GGA-PBEsol run on alpha-quartz GeO2, Ti_i diffusion, path: the lowest for long-range travel along one line, charge +4 (remark: a rival form or path lies close; not checked against measurements) finished: migration volume (positive if pressure raises the barrier) = 0.2 Å³, slope of the migration barrier with tensile biaxial strain in the (001) plane = 2 meV/%, slope of the migration barrier with tensile strain under uniaxial stress along [100] (minimum over orientations) = -43 meV/%, slope of the migration barrier with tensile strain under uniaxial stress along [100] (maximum over orientations) = 26 meV/%